Computed values

Crystal & Space group & Functional & Remark & Result & measured \\
\hline
Pd2AuIn3 & P-3m1 & DFT-r2SCAN & - & theoretical density 11.38 g/cm^3; average nearest-neighbour interatomic distance 2.803 Å; lattice parameter along the a axis 4.664 Å; lattice parameter c 5.842 Å; average distance from the Au site to its 8 nearest neighbors 2.880 Å & - \\
CaCO$_{3}$ (calcium carbonate) & C2/m, no. 12 & DFT-HSE06 & - & theoretical density 2.767 g/cm^3; average nearest-neighbour interatomic distance 1.485 Å; lattice parameter along the a axis 6.618 Å; b-axis length 5.021 Å; lattice parameter c 7.819 Å; β (conventional cell) 112.4 deg & CaCO3 (calcite, R-3c): density 2.71 g/cm³ (298 K) \\
Ca$_{2}$GeTe$_{2}$F$_{2}$ & P$\bar{4}$m2, no. 115 & DFT-HSE06 & - & theoretical density 4.474 g/cm^3; average nearest-neighbour interatomic distance 2.594 Å; lattice parameter along the a axis 4.065 Å; lattice parameter c 10.02 Å; average distance from the Ca site to its 4 nearest neighbors 2.383 Å & - \\
K$_{2}$Li$_{2}$ZrSe$_{4}$ & C2/m, no. 12 & DFT-HSE06 & - & theoretical density 3.759 g/cm^3; average nearest-neighbour interatomic distance 2.694 Å; lattice parameter along the a axis 15.00 Å; b-axis length 4.049 Å; lattice parameter c 7.735 Å; β (conventional cell) 110.2 deg & - \\
TaB$_{2}$ (tantalum diboride) & Pmmn, no. 59 & DFT-r2SCAN & - & theoretical density 10.70 g/cm^3; average nearest-neighbour interatomic distance 1.989 Å; lattice parameter along the a axis 3.004 Å; b-axis length 4.824 Å; lattice parameter c 4.338 Å; average distance from the Ta site to its 8 nearest neighbors 2.388 Å & TaB2 (AlB2 type, P6/mmm): density 12.6 g/cm³ (X-ray density) \\
CsRb3I8 & Cm & DFT-PBEsol & - & theoretical density 3.852 g/cm^3; average nearest-neighbour interatomic distance 3.265 Å; lattice parameter along the a axis 20.90 Å; b-axis length 6.823 Å; lattice parameter c 9.539 Å; β (conventional cell) 117.1 deg & - \\
K4BeP2 & R-3m & DFT-r2SCAN & - & theoretical density 1.676 g/cm^3; average nearest-neighbour interatomic distance 2.736 Å; lattice parameter along the a axis 5.568 Å; lattice parameter c 25.17 Å; mean K–neighbor distance (4 nearest neighbors) 3.365 Å & a = 5.588, c = 25.132 Å \\
Zr$_{4}$Ta$_{4}$ZnAu$_{3}$ & I4mm, no. 107 & DFT-r2SCAN & - & theoretical density 12.72 g/cm^3; average nearest-neighbour interatomic distance 2.846 Å; lattice parameter along the a axis 4.874 Å; lattice parameter c 19.18 Å; average distance from the Zn site to its 14 nearest neighbors 3.083 Å & - \\
SrHg$_{2}$ & Cmmm, no. 65 & DFT-PBEsol & doubtful: the cell's symmetry or starting geometry may have kept it from a lower structure & theoretical density 9.814 g/cm^3; average nearest-neighbour interatomic distance 3.069 Å; mean Sr–neighbor distance (14 nearest neighbors) 3.516 Å & - \\
La2S3 & R-3 & DFT-r2SCAN & - & theoretical density 3.927 g/cm^3; average nearest-neighbour interatomic distance 2.865 Å; lattice parameter along the a axis 7.372 Å; lattice parameter c 20.16 Å; average distance from the La site to its 6 nearest neighbors 2.907 Å & La2S3 (cubic, I-43d): density 4.9 g/cm³ (298 K) \\
Hg$_{2}$SnGeAs$_{4}$ & I$\bar{4}$, no. 82 & DFT-r2SCAN & - & theoretical density 6.874 g/cm^3; average nearest-neighbour interatomic distance 2.528 Å; lattice parameter along the a axis 6.059 Å; lattice parameter c 11.74 Å; average distance from the Hg site to its 4 nearest neighbors 2.655 Å & - \\
Cu$_{2}$ZnZrSe$_{4}$ & I$\bar{4}$, no. 82 & DFT-r2SCAN & - & theoretical density 5.389 g/cm^3; average nearest-neighbour interatomic distance 2.447 Å; lattice parameter along the a axis 5.677 Å; lattice parameter c 11.46 Å; average distance from the Zr site to its 4 nearest neighbors 2.560 Å & - \\
CuIn3P2Se2 & P-4m2 & DFT-r2SCAN & - & theoretical density 5.176 g/cm^3; average nearest-neighbour interatomic distance 2.506 Å; lattice parameter along the a axis 4.158 Å; lattice parameter c 11.65 Å; average distance from the In site to its 4 nearest neighbors 2.577 Å & - \\
Zn$_{3}$IrSn$_{8}$ & Pm$\bar{3}$m, no. 221 & DFT-r2SCAN & - & theoretical density 7.737 g/cm^3; average nearest-neighbour interatomic distance 2.813 Å; lattice parameter along the a axis 6.598 Å; average distance from the Ir site to its 8 nearest neighbors 2.791 Å & - \\
Ge$_{6}$Se$_{2}$Te$_{3}$S & C2, no. 5 & DFT-PBEsol & - & theoretical density 5.866 g/cm^3; average nearest-neighbour interatomic distance 2.659 Å; lattice parameter along the a axis 6.979 Å; b-axis length 12.47 Å; lattice parameter c 6.989 Å; β (conventional cell) 110.1 deg & - \\
HfNiPtPd & Pmmm, no. 47 & DFT-r2SCAN & - & theoretical density 15.00 g/cm^3; average nearest-neighbour interatomic distance 2.755 Å; lattice parameter along the a axis 3.884 Å; b-axis length 3.909 Å; lattice parameter c 3.927 Å; average distance from the Ni site to its 12 nearest neighbors 2.763 Å & - \\